{"compound": "NbVN₂", "space_group": "No. 25", "method": "SCAN", "atomic volume [A^3/atom]": 9.8}
{"compound": "Pb2TiSnO6", "space_group": "P4/mmm", "method": "PBE+U", "calculated lowest direct band-gap energy E_dir [eV]": 2.175}
{"compound": "CdHgS2", "space_group": "P-4m2", "system": "+4.5% shear strain between [110] and [001]", "method": "Stillinger-Weber (force field)", "frequency of the lowest Γ-point optical mode (negative values denote imaginary frequencies) [cm^-1]": 102.2}
{"compound": "PdNiCuAg", "space_group": "No. 8", "method": "SevenNet-l3i5 (machine-learned potential)", "E_f [eV per atom]": 0.10}
{"compound": "NbMoN2", "space_group": "Imm2", "system": "-1.5% biaxial strain in the (001) plane", "method": "MACE-MPA-0 (machine-learned potential)", "strain energy per atom [meV atom⁻¹]": 10.32, "mean in-plane stress (negative in compression) [GPa]": -10.61}
{"compound": "ZrTiP2Br2", "system": "sheet", "method": "PBEsol", "calculated energy gap [eV]": 0.00}
{"compound": "AlBSb₂", "space_group": "No. 38", "method": "r2SCAN+rVV10", "DOS within ~0.4 eV of E_F [states/eV per atom]": 0.360}
{"compound": "CdHfMoO₆", "space_group": "No. 149", "method": "LDA+U", "average electron effective mass [m0]": 1.28}